First-principles data

| formula | symmetry | system | theory | remark | result |
|---|---|---|---|---|---|
| GaAgTe2 | I-42d | Ti-for-Ag substitution, 1 in 8 | LDA | doubtful: the moment doesn't fit the electron count, so bands are partly filled on this k-mesh | net spin magnetic moment per cell 2.692 μ_B; maximum spin magnetic moment on a single atom 1.993 μ_B |
| perovskite VYO3 | Pnma | Se-for-O substitution (5-fold site), 1 in 24 | MGGAC | - | net spin magnetic moment per cell 16 μ_B; maximum spin magnetic moment on a single atom 1.872 μ_B |
| Cd4Mg2S5Se | Cm | Mn-for-Cd substitution (site 2 of 4), 1 in 12 | PBEsol | - | net spin magnetic moment per cell 5 μ_B; maximum spin magnetic moment on a single atom 4.163 μ_B |
| AgNCO | P21/m | neutral C vacancy, 32-atom cell | vdW-DF-cx | - | net spin magnetic moment per cell 2 μ_B; maximum spin magnetic moment on a single atom 0.781 μ_B |
| SbTeBr | C2/m | Bi-for-Te substitution, 1 in 12 | rVV10 | doubtful: the moment doesn't fit the electron count, so bands are partly filled on this k-mesh | net spin magnetic moment per cell 0.676 μ_B; maximum spin magnetic moment on a single atom 0.106 μ_B |
| wurtzite-stannite ZnCu2SiSe4 | - | Fe-for-Zn substitution, 1 in 4 | PBEsol | - | net spin magnetic moment per cell 4 μ_B; maximum spin magnetic moment on a single atom 3.032 μ_B |
| ZrMgSi2O7 | C2 | neutral Si vacancy, 33-atom cell | WC | - | net spin magnetic moment per cell 4 μ_B; maximum spin magnetic moment on a single atom 0.512 μ_B |
| Ni2GeO4 | Fd-3m | B-for-Ge substitution, 1 in 4 | PBEsol+U | - | net spin magnetic moment per cell 15 μ_B; maximum spin magnetic moment on a single atom 1.766 μ_B |
| TaLaO4 | Cmc2_1 | Ce-for-Ta substitution, 1 in 4 | PBEsol | - | net spin magnetic moment per cell 1 μ_B; maximum spin magnetic moment on a single atom 0.397 μ_B |
| Sn4Ni2Co | R-3m | Mn-for-Ni substitution, 1 in 8 | HSE06 | doubtful | net spin magnetic moment per cell 10.13 μ_B |
| MoBr4 | C2/m | neutral Br vacancy (site 1 of 3), 30-atom cell | LDA | doubtful: the moment doesn't fit the electron count, so bands are partly filled on this k-mesh | net spin magnetic moment per cell 5.524 μ_B; maximum spin magnetic moment on a single atom 1.643 μ_B |
| ScZnCrO4 | Imma | neutral Sc-on-Zn antisite, 28-atom cell | LDA+U | doubtful | net spin magnetic moment per cell 0.007 μ_B; maximum spin magnetic moment on a single atom 3.120 μ_B |